Q: What does DFT-HSE06 give for monoclinic RhLiF4 (P21/c, #14)?
A: The computed lowest direct bandgap is 3.07 eV and the ρ_calc is 4.60 g/cm3.

Task: estimate the DFT-HSE06 result for SmAlO3 (R-3c) (remark: 4f levels left out).
Answer: computed lowest direct bandgap 6.33 eV

Task: estimate the DFT-HSE06 result for tetragonal Cs2ICl (I4/mmm, #139).
Answer: computed lowest direct bandgap 5.63 eV

Task: estimate the DFT-HSE06 result for ZrSnBr6 (R-3).
Answer: computed lowest direct bandgap 2.58 eV